Calculated properties

Q: What does r2SCAN give for CuZn3Zr4N8(20-1) (space group Cm)?
A: The surface energy per unit area is 1.33 J m⁻².

Task: estimate the r²SCAN+U result for the (010) surface of alpha-MnMoO4 (space group C2/m).
Answer: surface energy per unit area 0.36 J m⁻²